DFT results

the BaMgS₂ (001) surface [Pmmn] (9.4 Å thick) was studied in HSE06, where its conduction band minimum below the vacuum level equals 1.76 eV.
Neutral V_Zn (next to 4 Se) in ordered Cd₀.₂₅Zn₀.₇₅S₀.₅Se₀.₅ [P4̄m2] (32-atom supercell, elemental reference states) was studied in PBEsol, where its formation energy equals 3.32 eV.
Neutral V_C (next to 3 Hf and 3 Mo) in Hf₂Mo₂C₃ [P1̄] (35-atom supercell) was studied in r²SCAN, where its mean outward displacement of first-shell atoms from the defect site equals 0.043 Å and its largest displacement magnitude among host-lattice atoms equals 0.077 Å.
Within LDA+U, Ga_Si in GdRu₂Si₂ [I4/mmm] (10% Ga doping) is found to have a DOS within ~0.4 eV of E_F of 0.537 states/eV per atom, a degree of spin polarisation around E_F of -1.32 %, a net magnetic moment of the simulation cell (spin only) of 36.01 μ_B and a maximum site-projected spin moment of 6.930 μ_B.
A sheet of Na₂UI₆ [R3̄] (1-layer) was studied in rVV10, where its conduction band minimum below the vacuum level equals 5.12 eV.
Within r2SCAN+SOC, In_Sn in LaIr₂SnSb [Cmme] (on 1 of 6 sublattice sites) (remark: doubtful: it includes the strain energy of another functional's geometry) is found to have an energy of substitution of 0.24 eV.
Neutral V_Pb in Pb₂SnSe₂Te [P3̄m1] (24-atom supercell, elemental reference states) was studied in PET-MAD-S 1.6 (machine-learned potential), where its formation energy equals 1.38 eV.
Neutral V_Sc in Sc₂CoSi₂ [P4/mbm] (30-atom supercell) was studied in r2SCAN+rVV10, where its DOS within ~0.4 eV of E_F equals 0.651 states/eV per atom.